| Formula | Space group | System | Theory | Remark | Top optical phonon [cm⁻¹] |
|---|---|---|---|---|---|
| Cd2Zn3Se4Te | Imm2 | lattice parameters set to Mg2Zn3Se4Te values | DFT (r2SCAN) | without LO-TO splitting | 227 |
| KNa2Sc3Se6 | Cm | - | DFT (r2SCAN) | without LO-TO splitting | 292 |
| Ta2V3Cr | R-3m | - | MACE-MPA-0 (machine-learned potential) | without LO-TO splitting | 282 |
| Sc2Te | I4/mmm | - | PET-OMat-S (machine-learned potential) | without LO-TO splitting | 275 |
| ordered Ga0.875Al0.125 | Fm-3m | - | PET-MAD-S 1.6 (machine-learned potential) | without LO-TO splitting | 188 |
| Au2HgSnTe4 | I-42m | - | PET-MAD-S 1.6 (machine-learned potential) | without LO-TO splitting | 169 |
| NbFeCoSi | F-43m | - | DFT (PBEsol) | without LO-TO splitting | 298 |
| Cs2HgClBr3 | Immm | - | PET-OMAD-S (machine-learned potential) | without LO-TO splitting | 182 |
| ScGe2NbO8 | I-4m2 | - | DFT (PBEsol) | without LO-TO splitting | 897 |
| Cr2SiMoC4 | P3m1 | lattice parameters set to Ti2SiMoC4 values | DFT (r2SCAN) | without LO-TO splitting | 675 |
| boron triiodide (BI3) | P63/m | under 8 GPa | r²SCAN+D3(BJ) | without LO-TO splitting | 725 |
| Zr4GaC2S | P-6m2 | - | SevenNet-0 (machine-learned potential) | without LO-TO splitting | 449 |
| BeAg2SiTe4 | I-4 | - | DFT (r2SCAN) | without LO-TO splitting | 426 |
| Ru4NiRh3P4 | P-43m | - | SevenNet-0 (machine-learned potential) | without LO-TO splitting | 344 |
| Cs2SrF4 | I4/mmm | under 1 GPa | DFT (PBEsol) | without LO-TO splitting | 383 |
| CsRb2AuF4 | Imm2 | - | PBE0 | without LO-TO splitting | 324 |
| Sn3SiGe4 | Amm2 | +1% biaxial strain in the (100) plane | GFN1-xTB (tight binding) | without LO-TO splitting | 357 |
| CaAgZnSi2 | I-4m2 | +1.5% biaxial strain in the (001) plane | HSEsol | without LO-TO splitting | 473 |
| NaIrSe2 | R-3m | - | DFT (PBEsol) | without LO-TO splitting | 220 |
| Cs2PtCl2Br2 | Pmm2 | biaxially strained by -2% in the (001) plane | HISS | without LO-TO splitting | 317 |
| Cd3Zn3S2Te4 | Cm | biaxially strained by +0.5% in the (001) plane | PET-OMAD-S (machine-learned potential) | without LO-TO splitting | 275 |
| LiBiSSe | R3m | - | DFT (PBEsol) | without LO-TO splitting | 251 |
| Ca2Co4B4ON | Cmmm | +2.4% [100] uniaxial strain, lateral dimensions fixed | DFT (r2SCAN) | without LO-TO splitting | 1140 |
| Al2B3As3Sb2 | Imm2 | under 4 GPa | DFT (r2SCAN) | without LO-TO splitting | 625 |